{"compound": "SnO2 (P42/mnm) with As on 2.08% of the Sn sites (5.7×10²⁰ cm⁻³)", "system": "periodic array of neutral dopants, at the undoped r2SCAN lattice, no spin-orbit coupling", "method": "TASK on r2SCAN geometries", "remark": "not checked against measurements", "ε_F − ε_c for rigid undoped-host bands at matched electron concentration [eV]": 0.827, "density of states at the Fermi energy for a rigid-band model of the pristine host with equal electron density [per eV per cm³]": 1.2e+21}
{"compound": "MgZnO2 (Pmc21) with Ce on 6.25% of the Zn sites (1.3×10²¹ cm⁻³)", "system": "ordered alloy, periodic array of neutral dopants, at the undoped r2SCAN lattice, no spin-orbit coupling", "method": "r2SCAN meta-GGA", "remark": "not checked against measurements; dopant states pin the Fermi level, so the carrier count is an estimate", "ε_F − ε_c [eV]": 0.947}
{"compound": "cubic ZnS (F-43m) containing 1.6×10²¹ cm⁻³ substitutional Al on Zn sites (6.25% site fraction)", "system": "periodic neutral impurities, r2SCAN lattice of the undoped host, spin-orbit coupling neglected", "method": "TASK on r2SCAN geometries", "remark": "not checked against measurements", "ε_F − ε_c for rigid undoped-host bands at matched electron concentration [eV]": 0.969, "density of states at the Fermi energy for a rigid-band model of the pristine host with equal electron density [per eV per cm³]": 9.6e+21}
{"compound": "3C-SiC (F-43m) at a substitutional S doping level of 7.6×10²⁰/cm³ (1.56% of Si sites)", "system": "periodic dopant array, charge state q = 0, cell fixed to the undoped r2SCAN lattice, local symmetry -43m, no SOC", "method": "r2SCAN meta-GGA", "remark": "not checked against measurements; another form is close in energy, and other methods may prefer it", "ε_F − ε_c [eV]": 0.576}